Simulation summary

Q: What does PBE+D3(BJ) give for a 2D slab of Bi3N4 (180°-twisted bilayer, N-on-Bi stacking) (remark: doubtful)?
A: The E_vac − EF is 6.29 eV.

Task: estimate the PBE+D3(BJ) result for a 2D slab of Bi2Te3 (bilayer, one layer rotated by 180°, Te over deeper-lying Te).
Answer: calculated band-gap energy 0.64 eV

Q: What does PET-MAD-S 1.6 (machine-learned potential) give for monoclinic Ga3PAsSb (space group Cm, #8)?
A: The ΔEf is -0.37 eV atom⁻¹.

Task: estimate the GGA-PBE result for a sheet of MoTe2 (two layers, turned 180°, Te over a hollow).
Answer: IP 4.88 eV

Q: What does GGA-PBEsol give for monoclinic MgLiNaGeO4 (space group C2/m, #12) (2/2 superlattice) (remark: doubtful)?
A: The mh* (harmonic average over directions) is 1.157 m0.

Task: estimate the HSE06@PBE result for a sheet of InS (two layers, turned 180°, S over S).
Answer: IP 6.70 eV

Task: estimate the HSE result for a sheet of MoSTe.
Answer: calculated band-gap energy 1.69 eV

Q: What does HSE give for a 2D slab of GeBiSbSe4?
A: The calculated band-gap energy is 0.40 eV.

Task: estimate the GGA-PBE result for monoclinic AlGa3P2SbAs (space group Pm, #6) (2/2 superlattice).
Answer: atomic volume 23.6 A^3/atom

Q: What does GGA-PBEsol give for orthorhombic PbSnGeSi (space group Pmm2, #25) (3/3 superlattice) (remark: doubtful: the k-mesh, or the interpolation on it, may be too coarse)?
A: The density of states within about 0.4 eV of the Fermi energy is 0.097 states/eV per atom.

Task: estimate the GGA-PBE result for In2AlGaPAs3 (space group R3m) (1 + 1 superlattice).
Answer: atomic volume 25.7 A^3/atom

Q: What does DFT-LDA give for monoclinic Zr3Hf3C2N2 (space group Pm, #6) (1/1 superlattice)?
A: The average distance d_avg from Zr to the 3 nearest atoms is 2.255 Å and the average distance d_avg from Hf to the 3 nearest atoms is 2.237 Å.

Q: What does PBE+D3(BJ) give for HfZrS4 (space group P-3m1) (3 + 3 superlattice)?
A: The atomic volume is 21.7 A^3/atom.

Task: estimate the PBE+D3(BJ) result for a 2D slab of CdCl2 (untwisted bilayer, Cl over a subsurface Cl site of the other layer).
Answer: bilayer binding energy 0.183 J m-2

Task: estimate the rev-vdW-DF2 result for a sheet of GeSb2S4 (two layers, parallel, S over Sb) (remark: doubtful).
Answer: E_vac − EF 4.93 eV

Q: What does r2SCAN+D3(BJ) give for a 2D slab of AsSbSe2Te (remark: doubtful: it includes the strain energy of another functional's geometry)?
A: The ΔEf is -0.03 eV atom⁻¹.